Simulation summary

| compound | space group | case | method | phonon frequency below which 50% of the heat is carried [1/cm] | phonon frequency below which 90% of the heat is carried [1/cm] |
|---|---|---|---|---|---|
| orthorhombic SiAs2 | Pbam | at 600 K | r2SCAN+rVV10 | 64 | 126 |
| copper oxyselenite | P21/c | temp. 300 K | DFT (r2SCAN) | 43 | 157 |
| NiGa2Cl8 | C2/c | temp. 300 K | r2SCAN+U+rVV10 | 30 | 100 |
| LaCrS3 | Pnma | at 600 K | DFT (r2SCAN) | 62 | 171 |
| NaAlP2S6 | Fdd2 | temp. 300 K | DFT (r2SCAN) | 41 | 96 |
| olivine-type Mg2SiS4 | - | temp. 600 K | DFT (r2SCAN) | 68 | 173 |
| Y5Ge4 | Cmce | temp. 600 K | DFT (r2SCAN) | 50 | 132 |
| In4AsP3 | Amm2 | at 300 K | r2SCAN+rVV10 | 40 | 83 |
| ZnAu2F8 | P21/c | temp. 300 K | DFT (r2SCAN) | 32 | 127 |
| InSiTe | R-3m | temp. 600 K | r2SCAN+rVV10 | 48 | 189 |
| BaCaMg2Ge2 | P-3m1 | at 300 K | DFT (r2SCAN) | 45 | 149 |
| Ca3BCNCl2 | Pnma | temp. 600 K | DFT (r2SCAN) | 78 | 232 |
| PdPtF6 | R-3 | temp. 600 K | DFT (r2SCAN) | 53 | 97 |
| AgIn3As2S2 | P-4m2 | temp. 300 K | r2SCAN+rVV10 | 49 | 124 |
| LaAgO3 | Pbcm | temp. 300 K | DFT (r2SCAN) | 48 | 126 |
| AgCrZrS4 | Imma | at 300 K | DFT (r2SCAN) | 39 | 146 |